Simulation summary

one He atom on free-standing monolayer 1H-MoS2 with two S vacancies, one in each face and as close as they can be, at the transition state for passing through by r²SCAN+rVV10 (remark: bonds of the sheet break open) => ω_max of the guest (harmonic, fixed sheet) 1053 cm-1, guest harmonic frequency ω (mode 2 in descending order, sheet held rigid) 573 cm-1, frozen-sheet imaginary wave number ν̃‡ along the reaction coordinate 215 cm-1